DFT results

## brannerite-type V2ZnO6
r²SCAN + SOC results
VB spin splitting: 0.00 meV
linear-in-k valence-band spin-splitting parameter: 0.00 eV Å
conduction-band spin splitting: 0.00 meV
CB spin-splitting coefficient α: 0.00 eV Å

## Cu5Zn5Ga2 intermetallic (R-3m)
r2SCAN results
calculated Eg: 0.00 eV

## YCrTiO6 (Cc)
r²SCAN+U results
O 2p PDOS per atom integrated over occupied states: 4.8
centroid of the occupied O 2p PDOS (E_VBM = 0): -2.83 eV

## CaPdGa2 intermetallic (Cmcm)
r2SCAN results
remark: metallic, and in good metals electrons carry most of the heat
bulk-to-shear modulus ratio: 2.29
longitudinal wave velocity: 4.14 km s⁻¹
speed of sound (transverse waves): 2.18 km s⁻¹
mean sound speed: 2.43 km s⁻¹
θD: 272 K
amorphous limit of the lattice thermal conductivity: 0.66 W m-1 K-1